Calculated properties

r2SCAN+rVV10 with HSE06 band edges run on Cs2RbGe2Br7 (C2/m), Tm on Ge's site (remark: 4f levels left out) finished: transition level ε(+1/0) measured from the VBM = 1.75 eV, transition level ε(+1/0) measured down from the CBM = 0.02 eV
r2SCAN run on Ga2Nb3 (211) surface (P4/mbm), top layer half a layer of Nb, then Nb and 2 Ga finished: surface relaxation Δz of the outer Nb atoms (relative to the slab center, outward positive) = -0.48 Å
r2SCAN with HSE06 band edges run on Cu2HgO4 (I41/a), N on O's site, in equilibrium with the phases into which the crystal would decompose finished: ΔHf (EF = E_VBM + Eg/2) = 4.52 eV
r2SCAN with HSE06 band edges run on 2H delafossite copper indium oxide, missing indium atom (v_In) (remark: further charges may be stable) finished: N_unpaired (q = -2) = 1, N_unpaired (q = -3) = 0.00